Computed values

- Mg2HgTe2Se (space group Cmc2_1): r²SCAN+rVV10 volume per atom 31.5 A^3/atom
- chalcopyrite MgSnAs2: r2SCAN ΔHf -0.41 eV per atom
- CsCl-type AgZn: r2SCAN ΔHf -0.03 eV per atom; vs experiment: formation enthalpy -6.27 kJ/mol (β-brass (B2), 298 K)
- vanadium digermanide (space group P6_222): r2SCAN maximum on-site magnetic moment 0.44 Bohr magnetons, Js 0.11 T, abs(P(EF)) 34 %, lowest energy among non-FM spin configurations, referenced to FM 8 meV per magnetic atom
- AgGa2Te3I (space group P1): r2SCAN net spin moment 0.00 μB/atom
- strontium hydroxide fluoride (space group Pmn2_1): r2SCAN density 3.52 g cm⁻³, decomposition energy ΔEd (compound minus competing phases) 41 meV/atom, cohesive energy per atom 4.74 eV per atom
- LaCoNiAs2 (space group P4/nmm): r2SCAN volume per atom 16.8 A^3/atom
- Ta6Si5 (space group Ibam): the RPA on formation and cohesion (on r²SCAN's orbitals) RPA cohesive energy 6.90 eV per atom, ΔEf^RPA -0.47 eV per atom
- CaCu4In (space group F-43m): r2SCAN volume per atom 15.5 A^3/atom
- CuZnTe2 (space group I-42d): r²SCAN+rVV10 ΔHf -0.25 eV per atom
- MgPd4Au4 (space group I4/mmm), (4 1 1) surface: r2SCAN work function Φ 4.90 eV
- SrZn2P2 (space group P-3m1): AFQMC on the volume (with the RPA's size correction) bulk modulus K calculated with AFQMC 73.6 GPa, AFQMC equilibrium volume 20.41 A^3/atom, auxiliary-field quantum Monte Carlo correction to the volume -0.3 %